DFT results

tetragonal ThCoSi (I4_1md, #109) by r2SCAN+rVV10 → formation energy -0.61 eV/atom
orthorhombic CsPaF6 (Cmme, #67) by r²SCAN → formation energy -3.90 eV/atom